Simulation summary

* 4H-SiC (P63mc) with Ti on 1.56% of the C sites (7.6×10²⁰ cm⁻³), periodic array of neutral dopants, site beside 4 Si (quasi-cubic), at the undoped r2SCAN lattice, site symmetry m, no spin-orbit coupling: r²SCAN (remark: not checked against measurements) calculated mean energy of the second-lowest impurity band in the gap above the valence band edge 1.75 eV, calculated lower edge of the second-lowest in-gap impurity band relative to the valence band maximum 1.64 eV, calculated highest energy of the second in-gap impurity band from the bottom above the top of the valence band 1.82 eV, occupancy of the second-lowest band of impurity states in the forbidden gap 100 %, Ti site projection of the second-lowest in-gap defect band 48 %, percentage of the second-lowest in-gap impurity band on the neighbors of Ti 23 %